In12 P1 Sn10 Te23 Y2 (space group Imm2)
functional: r²SCAN+rVV10
theoretical E_gap: 0.00 eV

Zn(OH)F (space group P-3m1)
functional: HSE06+D3
theoretical E_gap: 5.20 eV
measured: Zn(OH)F (Pna21): optical gap 3.25 eV (298 K, indirect transition assumed, UV-Vis Tauc plot)

Cl4 Gd1 La3 O4 (space group Pmm2)
functional: HSE06 hybrid DFT
theoretical E_gap: 5.75 eV

Gd2 S3 (space group Pnma)
functional: HSE06 hybrid DFT
theoretical E_gap: 1.52 eV
measured: Gd2 S3 (phase not stated): band gap 2.55 eV

Ag1 Al1 Si1 Te4 (space group I-4)
functional: DD-RSH-CAM with spin-orbit coupling
theoretical E_gap: 1.99 eV

SrCa(O2)(OH)2 (space group P21/m)
functional: HSE06 hybrid DFT
theoretical E_gap: 4.83 eV

SrLaAsS (space group R3m)
functional: HSE06 hybrid DFT
theoretical E_gap: 1.26 eV

F1 Li1 Mg16 Te31 Zn15 (space group Cm)
functional: HSEsol
theoretical E_gap: 2.47 eV